Computed values

formula	symmetry	case	method	remark	result	measured
monoclinic AlIn7N6Sb2	Pm, #6	-	PET-OMat-S (machine-learned potential)	-	cell volume per atom 20.1 Å3/atom	-
hexagonal potassium antimonide K3Sb	P6_3/mmc, #194	at 3 GPa	r²SCAN	-	ΔV/V -14.91 %	-
rutile HfO2	P4_2/mnm, #136	-	LDA	-	computed VBM–CBM gap 3.57 eV	HfO2 (phase not stated): band gap 5.6 eV (approximate, gate dielectric)
orthorhombic NbTaAsP	Imm2, #44	-2.4% (100) biaxial strain, out-of-plane dimension fixed	PBEsol	doubtful: the k-mesh, or the interpolation on it, may be too coarse	electronic density of states near the Fermi level (within about 0.2 eV) 0.138 states/eV per atom	-
monoclinic Ni4SiGe3	Pm, #6	+1.5% [100] uniaxial strain	r²SCAN	-	computed VBM–CBM gap 0.00 eV	-
TiOF	R-3m	-0.5% biaxial strain in the (0001) plane	PBEsol	-	computed VBM–CBM gap 0.00 eV	-
rhombohedral hafnium tungsten silicide Hf4WSi5	R-3m, #166	at 3 GPa	PBEsol	doubtful	electronic density of states near the Fermi level (within about 0.2 eV) 0.304 states/eV per atom	-
monoclinic cesium potassium cobalt oxide Cs2KCoO3	P2_1/c, #14	-	PBE+U	-	a-axis lattice constant 7.438 angstrom; unit-cell edge length b 10.93 angstrom; cell length c 8.270 angstrom; lattice angle β of the conventional cell 106.8 degrees	-
monoclinic W4S7Se	Pm, #6	-2.4% (001) biaxial strain, out-of-plane dimension fixed	MACE-MPA-0+D3(BJ) (machine-learned potential)	-	strain energy per atom 21.85 meV/atom; average in-plane normal stress (+ tensile, − compressive) -8.735 GPa	-
tetragonal BaFCl	P4/nmm, #129	-	PBE+D3	-	direction-averaged hole mass mh (harmonic mean) 1.732 mₑ	-
Se	Pm-3m	-	PBEsol	-	electronic density of states near the Fermi level (within about 0.2 eV) 0.472 states/eV per atom; mean magnitude of the group velocity on the Fermi surface 16.56 10⁵ m/s	-
rhombohedral Al2AsBi	R3m, #160	-	PBE	-	enthalpy of formation -0.14 eV atom⁻¹	-